Computed values

Mn2ZrGe4O12 [P4/nbm, tetragonal] (evaluated at temperature T = 300 K) was studied in r2SCAN+U, where its median free path of the heat carriers equals 35 nm, its thermal-conductivity-weighted median phonon group velocity equals 3.2 km/s and its median τ of heat-carrying phonons equals 8.6 ps.
Within r2SCAN+rVV10, WMoTe2S2 [P-6m2] (at 600 K) is found to have a median free path of the heat carriers of 84 nm, a thermal-conductivity-weighted median phonon group velocity of 2.5 km/s and a median τ of heat-carrying phonons of 24 ps.
Within DFT (r2SCAN), SrCaSi [Pnma] (at 600 K) is found to have a median free path of the heat carriers of 14 nm, a thermal-conductivity-weighted median phonon group velocity of 2.4 km/s and a median τ of heat-carrying phonons of 5.4 ps.
braunite Mn7SiO12 (evaluated at temperature T = 300 K) was studied in r2SCAN+U, where its median free path of the heat carriers equals 40 nm, its thermal-conductivity-weighted median phonon group velocity equals 3.8 km/s and its median τ of heat-carrying phonons equals 9.8 ps.